{"compound": "AuCu₄Sn", "space_group": "#5", "method": "PET-OMAD-S (machine-learned potential)", "G_VRH [GPa]": 32.48, "aggregate Young's modulus Y (VRH) [GPa]": 90.11, "highest Γ-point phonon frequency of the simulation cell [1/cm]": 209.4, "mixing enthalpy with respect to R32 Au₅Sn and R32 Cu₅Sn [meV per atom]": -13.48, "Poisson's ratio (Hill)": 0.387, "longitudinal sound speed in the polycrystalline material [km s⁻¹]": 3.949}
{"compound": "Ca3Bi3As2PSe2S", "space_group": "P1", "method": "DFT-HSE06", "G_VRH [GPa]": 33.70, "aggregate Young's modulus Y (VRH) [GPa]": 83.38, "mixing enthalpy with respect to Cm Ca₃Bi₃As₂PS₃ and Cm Ca₃Bi₃As₂PSe₃ [meV per atom]": 2.240, "Poisson's ratio (Hill)": 0.237, "longitudinal sound speed in the polycrystalline material [km s⁻¹]": 4.079, "polycrystalline transverse sound velocity [km s⁻¹]": 2.394}
{"compound": "GaPSi₂", "space_group": "#122", "method": "DFT-r2SCAN", "G_VRH [GPa]": 62.24, "aggregate Young's modulus Y (VRH) [GPa]": 150.4, "elastic modulus C11 [GPa]": 148.7, "elastic modulus C12 [GPa]": 56.54, "elastic modulus C13 [GPa]": 54.75, "elastic modulus C33 [GPa]": 144.3}
{"compound": "Ag₂Si₄Y₃", "space_group": "#12", "method": "PET-OMat-S (machine-learned potential)", "G_VRH [GPa]": 46.94, "aggregate Young's modulus Y (VRH) [GPa]": 118.9, "Poisson's ratio (Hill)": 0.266, "longitudinal sound speed in the polycrystalline material [km s⁻¹]": 5.212, "polycrystalline transverse sound velocity [km s⁻¹]": 2.942, "θD from elastic constants [K]": 357.5}
{"compound": "Al₄AsCdP₂SbSe", "space_group": "#6", "method": "PET-OMAD-S (machine-learned potential)", "G_VRH [GPa]": 30.89, "aggregate Young's modulus Y (VRH) [GPa]": 79.98, "highest Γ-point phonon frequency of the simulation cell [1/cm]": 421.2, "mixing enthalpy with respect to Pm CdAl₄SbAs₃Se and Pm CdAl₄SbP₃Se [meV per atom]": -0.402, "Poisson's ratio (Hill)": 0.295, "longitudinal sound speed in the polycrystalline material [km s⁻¹]": 5.218}
{"compound": "C₄MoSi₂Ta", "space_group": "#156", "method": "PET-OMat-S (machine-learned potential)", "G_VRH [GPa]": 81.62, "aggregate Young's modulus Y (VRH) [GPa]": 215.6, "elastic modulus C11 [GPa]": 334.6, "elastic modulus C12 [GPa]": 115.5, "elastic modulus C13 [GPa]": 122.5, "elastic modulus C33 [GPa]": 425.6}
{"compound": "AlBa₂O₆Ru", "space_group": "#225", "method": "DFT-r2SCAN", "remark": "not the ground state", "G_VRH [GPa]": 102.9, "aggregate Young's modulus Y (VRH) [GPa]": 258.1, "elastic modulus C11 [GPa]": 268.3, "elastic modulus C12 [GPa]": 128.6, "elastic modulus C44 [GPa]": 133.3, "maximum local spin moment [Bohr magnetons]": 1.689}
{"compound": "BaAu2Si", "space_group": "I41/amd", "method": "DFT-PBEsol", "G_VRH [GPa]": 17.03, "aggregate Young's modulus Y (VRH) [GPa]": 47.11, "elastic modulus C11 [GPa]": 109.6, "elastic modulus C12 [GPa]": 28.64, "elastic modulus C13 [GPa]": 45.98, "elastic modulus C33 [GPa]": 159.1}
{"compound": "CuInSc", "space_group": "#194", "method": "PET-OMat-S (machine-learned potential)", "G_VRH [GPa]": 37.98, "aggregate Young's modulus Y (VRH) [GPa]": 98.31, "elastic modulus C11 [GPa]": 152.9, "elastic modulus C12 [GPa]": 75.68, "elastic modulus C13 [GPa]": 43.36, "elastic modulus C33 [GPa]": 107.8}
{"compound": "CoCu₇Pd", "space_group": "#44", "method": "MACE-MPA-0 (machine-learned potential)", "G_VRH [GPa]": 53.18, "aggregate Young's modulus Y (VRH) [GPa]": 141.7, "highest Γ-point phonon frequency of the simulation cell [1/cm]": 214.0, "mixing enthalpy with respect to I4/mmm CoPd₈ and I4/mmm CoCu₈ [meV per atom]": -31.32, "Poisson's ratio (Hill)": 0.332, "longitudinal sound speed in the polycrystalline material [km s⁻¹]": 4.816}
{"compound": "GdNi₄Si", "space_group": "#65", "method": "MACE-MPA-0 (machine-learned potential)", "G_VRH [GPa]": 69.30, "aggregate Young's modulus Y (VRH) [GPa]": 180.8, "Poisson's ratio (Hill)": 0.304, "longitudinal sound speed in the polycrystalline material [km s⁻¹]": 5.414, "polycrystalline transverse sound velocity [km s⁻¹]": 2.870, "θD from elastic constants [K]": 397.9}
{"compound": "CCaPRu₂", "space_group": "#63", "method": "PET-OMat-S (machine-learned potential)", "G_VRH [GPa]": 67.57, "aggregate Young's modulus Y (VRH) [GPa]": 177.9, "Poisson's ratio (Hill)": 0.317, "longitudinal sound speed in the polycrystalline material [km s⁻¹]": 6.291, "polycrystalline transverse sound velocity [km s⁻¹]": 3.259, "θD from elastic constants [K]": 441.5}
{"compound": "CoNi₄Pd₄", "space_group": "#139", "method": "EAM (force field)", "G_VRH [GPa]": 50.29, "aggregate Young's modulus Y (VRH) [GPa]": 136.5, "elastic modulus C11 [GPa]": 236.8, "elastic modulus C12 [GPa]": 96.27, "elastic modulus C13 [GPa]": 144.3, "elastic modulus C33 [GPa]": 193.7}
{"compound": "TaRh", "space_group": "Pmma", "method": "SevenNet-0 (machine-learned potential)", "G_VRH [GPa]": 19.49, "aggregate Young's modulus Y (VRH) [GPa]": 56.68, "Poisson's ratio (Hill)": 0.454, "longitudinal sound speed in the polycrystalline material [km s⁻¹]": 3.977, "polycrystalline transverse sound velocity [km s⁻¹]": 1.153, "θD from elastic constants [K]": 155.1}
{"compound": "As₂BiP₃Y₆", "space_group": "#5", "method": "PET-OMAD-S (machine-learned potential)", "G_VRH [GPa]": 48.51, "aggregate Young's modulus Y (VRH) [GPa]": 121.2, "highest Γ-point phonon frequency of the simulation cell [1/cm]": 288.6, "mixing enthalpy with respect to C2/m Y₆As₅Bi and C2/m Y₆P₅Bi [meV per atom]": 3.328, "Poisson's ratio (Hill)": 0.249, "longitudinal sound speed in the polycrystalline material [km s⁻¹]": 5.042}
{"compound": "Sc4Ru2PdGa", "space_group": "R-3m", "method": "PET-OMAD-S (machine-learned potential)", "G_VRH [GPa]": 46.16, "aggregate Young's modulus Y (VRH) [GPa]": 123.1, "elastic modulus C11 [GPa]": 190.4, "elastic modulus C12 [GPa]": 96.32, "elastic modulus C13 [GPa]": 83.15, "elastic modulus C33 [GPa]": 202.3}